{"formula": "p(2×1)-O/Mo(110) (0.5 ML, threefold hollow)", "case": "surface Mo atom (bonded to H, O and 10 Mo, and to O of the adsorbate; 1.1 Å below the adsorbate-free surface's top heavy atom) beside reacted CF3COOH (split into C2F3O2 (on Mo) and H (on Mo)), coverage = 0.89/nm2", "xc": "r²SCAN on r²SCAN+rVV10 geometries", "remark": "other products may be lower", "Bader atomic charge q(Mo) in the electronic ground state [e]": 0.68, "net Bader charge of the core-ionized molybdenum atom, core-hole charge included [e]": 0.22}